Computed values

Np1 O3 (R3̄c, #167)
functional: DFT-r2SCAN
formation energy per atom: -2.94 eV/atom

Be2 Po1 Te1 (P3m1, #156)
functional: r2SCAN+rVV10
formation energy per atom: -0.28 eV/atom